Calculated properties

## reaction Ru(CH2CHCHCH2)(CO)3(g) + 11/2 O2(g) → Ru(s) + 4 CO2(g) + 3 CO(g) + 3 H2O(g)
rev-vdW-DF2 results
remark: this method missed its lab check, putting depositions too far uphill
electronic reaction energy: -20.74 eV
reaction free energy with each gas at 1 bar (200 °C): -22.99 eV
reaction free energy with each gas at 1 bar (300 °C): -23.45 eV
reaction free energy with each gas at 1 bar (400 °C): -23.91 eV